| crystal | symmetry | theory | density of electronic states g(E) within roughly 0.2 eV on either side of the Fermi level [states/eV per atom] |
|---|---|---|---|
| orthorhombic Nb$_{4}$Ni | #69 | r²SCAN | 1.001 |